Ti2V2C3 [C2/m] / r²SCAN / shear modulus 157 GPa / Young's modulus 378 GPa
BaMn(SO4)2 [P321] / r²SCAN+U (remark: the magnetic order is undecided) / net moment 0.4 μB per atom
MnTiN2 [P2/c], (10-1) surface, slab: large / r²SCAN / adsorption energy of F by r2SCAN -1.15 eV
MgCdS2 [P-4m2] / r²SCAN / density 3.48 g/cm³ / energy above competing phases 17 meV/atom / cohesive energy 3.40 eV/atom
CoAl3O6 [Ia-3] / r²SCAN / shear modulus 139 GPa / Young's modulus 351 GPa
BiVMoO7 [P-1], (001) facet / band alignment in G0W0 (on r²SCAN's bands) / ionisation energy by G0W0 9.59 eV / electron affinity by G0W0 at the most stable face 6.56 eV
LaY(BO3)2 [R-3] / HSE06 / theoretical band gap 6.8 eV
orthorhombic magnesium tin nitride / HSE06 / volume 14 Å³ per atom
YHf2N4 [I-42d], neutral nitrogen vacancy / r²SCAN / change of the net moment by a vacancy 0.00 μB
La12GaSi5 [Immm] / r²SCAN+rVV10 / volume 30 Å³ per atom
Sc3C2 [Fddd], (103) facet / PBEsol / surface energy 1.3 J/m²
Be13Al2Si13P28 [P1], (201) facet / r²SCAN (remark: may be polar) / surface energy 1.2 J/m²
W2Co3Ge [P6_3/mmc], (10-10) facet, spin polarization neglected / PBEsol / work function 4.8 eV
Ti3SnO8 [P2] / r²SCAN+U / shear modulus 95 GPa / Young's modulus 248 GPa
YBiO4 [P21/c] / HSE06+D3 / theoretical band gap 2.6 eV
Cu2BeSiTe4 [Pc] / DD-RSH-CAM with spin-orbit coupling / theoretical excess of the least direct gap over the band gap by DD-RSH-CAM 0.35 eV